Task: estimate the r2SCAN meta-GGA result for Pd₂AuZn₆ (101̄0) [#189] (6.4 Å thick film).
Answer: E_vac − E_F 4.6 eV

Q: What does DFT (PBEsol) give for Sr2LaAg6 [P6/mmm]?
A: The lowest zone-center optical phonon frequency (negative if imaginary) is 54.06 cm^-1.

Q: What does DFT (PBEsol) give for ordered HgS₀.₅Se₀.₅ (110) [#122] (6.4 Å thick film)?
A: The calculated E_g is 0.8 eV.

Experimentally, bulk K2CdSnS4 (monoclinic) has a band gap of 2.2 eV.
Task: estimate the HSE06 hybrid DFT result for K₂CdSnS₄ (001) [#121] (13.4 Å thick film).
Answer: calculated E_g 1.1 eV

Q: What does r2SCAN meta-GGA give for Cu₂GeSe₂Te (100) [#44] (6.1 Å thick film)?
A: The density of electronic states g(E) within roughly 0.2 eV on either side of the Fermi level is 0.500 states/eV per atom.

Q: What does WC give for the (110) surface of V3Mo2Rh [P4/mmm] (8.6 Å film)?
A: The density of electronic states g(E) within roughly 0.2 eV on either side of the Fermi level is 1.157 states/eV per atom.

Task: estimate the SevenNet-0 (machine-learned potential) result for Ge₅Si₇ [#25].
Answer: Hill shear modulus 34.92 GPa, modulus of elasticity (Hill average) 90.66 GPa, Hill-averaged Poisson ratio 0.298 and calculated Vickers hardness (empirical relation) 5.273 GPa

Task: estimate the r2SCAN meta-GGA result for Mn substituting for Hf in HfTiRh6 [P4/mmm] (1 in 4).
Answer: density of electronic states g(E) within roughly 0.4 eV on either side of the Fermi level 0.857 states/eV per atom and spin polarization around the Fermi energy 3.97 %

Q: What does HSE06 hybrid DFT give for Ca₃InGa [#63]?
A: The calculated E_g is 0.0 eV.

Task: estimate the HSE06 hybrid DFT result for Hf₂WSi₂ (101) [#127] (13.0 Å thick film).
Answer: density of electronic states g(E) within roughly 0.2 eV on either side of the Fermi level 0.331 states/eV per atom

Task: estimate the r2SCAN meta-GGA result for Ta_{Ti} in TiSi₂ [#153] (1 of 9 replaced).
Answer: substitution energy 0.0 eV

Task: estimate the r2SCAN meta-GGA result for AuAsTe₄ (010) [#12] (6.3 Å thick film).
Answer: ionization energy 5.0 eV

Q: What does MS-B86bl give for the (10-10) surface of Y3PtAl3Si2 [P-62m] (11.8 Å film)?
A: The E_vac − E_F is 2.8 eV.

Q: What does HSE06 hybrid DFT give for Zr₂BiO₂ (101) [#139] (7.1 Å thick film)?
A: The calculated minimum vertical band gap is 0.947 eV.

Q: What does r2SCAN meta-GGA give for Mg₂Cu (010) [#70] (8.9 Å thick film)?
A: The E_vac − E_F is 3.8 eV.

Q: What does r2SCAN meta-GGA give for V_{Ga}⁰ in Fe₃Ga [#223] (32-atom cell, Ga-rich growth conditions)?
A: The formation enthalpy is 3.2 eV.

Q: What does HSE06 hybrid DFT give for V_{Fe}⁰ in La₂Fe₂GeSi [#99] (periodic cell with 24 atoms)?
A: The density of electronic states g(E) within roughly 0.4 eV on either side of the Fermi level is 0.585 states/eV per atom.

Q: What does DFT (PBEsol) give for HfMnInS₃ [#63] (remark: not the ground state)?
A: The density of electronic states g(E) within roughly 0.4 eV on either side of the Fermi level is 0.445 states/eV per atom, the spin polarization around the Fermi energy is -48.71 % and the highest spin moment of any atom is 3.164 μB.

Task: estimate the MACE-MPA-0 (machine-learned potential) result for Fe_{Ru} in Ru (1 of 36 replaced).
Answer: substitution energy 0.3 eV

Q: What does SevenNet-l3i5 (machine-learned potential) give for NaLiTeF₆ [#149]?
A: The volume per atom is 14 Å3/atom.

Q: What does HSE06 hybrid DFT give for UIr₂Ge₂ (100) [#129] (4.1 Å thick film) (remark: not the ground state; doubtful: it includes the strain energy of another functional's geometry)?
A: The surface energy is 1.5 J/m².

Task: estimate the rMS-RPBEl result for V_{Bi}⁰ in Y₄BiTe₃ [#65] (32-atom simulation cell, with respect to the elemental phases) (remark: doubtful: it includes the strain energy of another functional's geometry).
Answer: formation enthalpy 2.7 eV

Task: estimate the DFT-LDA result for Sc₃NiGa₃Ge₂ (101̄0) [#189] (11.4 Å thick film) (remark: doubtful: it includes the strain energy of another functional's geometry).
Answer: surface energy 1.3 J/m²

Task: estimate the DFT (PBEsol) result for GaAl₄AsSb₄ [#44].
Answer: lowest zone-center optical phonon frequency (negative if imaginary) 52.23 cm^-1